Computed values

* Hf3IrSi4 (Pm): GGA-PBEsol mean Hf-site bond distance (CN = 7) 2.714 angstrom
* Y<sub>3</sub>Si<sub>6</sub>N<sub>11</sub> (P4bm), -2.25% (110) biaxial strain, out-of-plane dimension fixed: GGA-PBEsol average electron effective mass 1.92 mₑ
* wurtzite Si<sub>0.5</sub>Ge<sub>0.5</sub>, +0.8% biaxial strain parallel to (10-10): GGA-PBE atomic volume 22.4 Å^3/atom
* Fe-Co-Ni compound Fe<sub>2</sub>CoNi (R3m): r²SCAN average DOS within approximately ±0.2 eV of the Fermi level 0.906 states/eV per atom, average Fermi velocity 2.851 10⁵ m/s, spin polarization ratio near the Fermi energy -71.29 %, maximum atom-resolved spin moment 2.818 Bohr magnetons
* Li<sub>2</sub>CdZnP<sub>2</sub> (lithium cadmium zinc phosphide) (R3m), +1% biaxial strain parallel to (0001): GGA-PBEsol calculated smallest valence-to-conduction band gap at the same k-point 0.934 eV
* Sn2HfZrO6 (R3m): SevenNet-0 (machine-learned potential) atomic volume 15.0 Å^3/atom
* CdTe (P6422): GGA-PBE calculated density 6.174 g/cc, mean distance to the closest neighbouring atom 2.896 angstrom, lattice constant a 4.619 angstrom, unit-cell edge length c 10.48 angstrom, mean Cd-site bond distance (CN = 4) 2.896 angstrom [experiment: CdTe (F-43m): density 5.85 g/cm³ (300 K)]
* CuAu-ordered InGaP2 (P-4m2): PW91 atomic volume 23.6 Å^3/atom
* Fe-Ni compound FeNi<sub>9</sub> (P-6m2): GGA-PBE average DOS within approximately ±0.2 eV of the Fermi level 1.737 states/eV per atom, spin polarization ratio near the Fermi energy -79.54 %, maximum atom-resolved spin moment 2.465 Bohr magnetons [experiment: Fe0.1Ni0.9 (alloy, Fm-3m): ordered moment 2.58 μB (polycrystal, for Fe, 298 K, disordered, neutron scattering)]
* CuAlW2O8 (C2/c): GGA-PBE (remark: doubtful) average high-frequency dielectric constant 9.015, zero-frequency electronic refractive index (directional average) 3.002
* ZrSi<sub>5</sub>N<sub>8</sub> (Pm): GGA-PBE calculated density 3.491 g/cc, mean distance to the closest neighbouring atom 1.761 angstrom, lattice constant a 7.829 angstrom, unit-cell edge length b 3.004 angstrom, unit-cell edge length c 7.881 angstrom, angle between the a and c axes of the conventional cell 118.1 degrees
* Rb<sub>2</sub>Ni<sub>3</sub>TiF<sub>12</sub> (rubidium nickel titanium fluoride) (R-3m): r²SCAN maximum atom-resolved spin moment 1.760 Bohr magnetons